Computed values

Crystal, Symmetry, Theory, Formation energy [eV per atom]
PdSe, P42/m, r2SCAN meta-GGA, -0.39
hexagonal Ag2CaZn3, "P6/mmm, no. 191", r2SCAN meta-GGA, -0.24
monoclinic LaN3O3SrTa2, "Cm, no. 8", HSE06 hybrid DFT, -2.29
orthorhombic Cu2La2Sn, "Cmmm, no. 65", r2SCAN meta-GGA, -0.47